First-principles data

Task: estimate the LDA result for As2BiSbSe2 (C2/m, monoclinic) (remark: doubtful: it includes the strain energy of another functional's geometry).
Answer: mixing energy relative to BiAsSe and SbAsSe in the C2/m structure 3.662 meV/atom